First-principles data

rutile VO2 (P42/mnm), (110) surface by r²SCAN => surface energy 0.33 J m⁻²
LaAg₆Cd₅ (I4₁/a), element: La by a learned potential, harmonic, on a structure that the potential relaxed and DFT didn't => lowest Γ-point optical phonon frequency from a machine-learned potential (negative if imaginary) 35 cm^-1, ML-potential frequency of the top Gamma-point phonon excluding the LO shift 179 cm^-1, lowest phonon frequency at cell-doubling wavevectors from a machine-learning potential (negative if imaginary) 14 cm^-1, imaginary soft-mode frequency from an ML potential (most negative value, 0 if none) 0 cm^-1, phonon ω_max (MLIP) 181 cm^-1, MLIP-predicted mean phonon wavenumber 101 cm^-1
RbScS2 (R-3m) by HSE06 => net magnetization 0.00 μ_B/atom
WMoO₆ (P2₁/c) by r2SCAN+U (remark: without LO-TO splitting) => highest phonon wavenumber at q = 0 (without LO–TO splitting) 1052 cm^-1